nickel tungstate in P2/c, (001) facet, film thickness 4.9 Å
functional: SevenNet-l3i5 (machine-learned potential)
remark: not the ground state
γ_surf: 1.09 J m-2

S3SeSn2 in Imm2, nitrogen-on-sulfur substitution (site 3 of 3), 1 of 12 replaced
functional: DFT-PBE
total spin moment per cell: 0.998 μB
maximum local spin moment: 0.533 μB

B4C4CaPb in I422
functional: SevenNet-0 (machine-learned potential)
bulk modulus: 102 GPa

Hf2N5NbZr2 in R3m, titanium-on-zirconium substitution (site 2 of 2), doped with 16.7% titanium
functional: DFT-PBE
N(E) within ~0.4 eV of EF: 0.357 states/eV per atom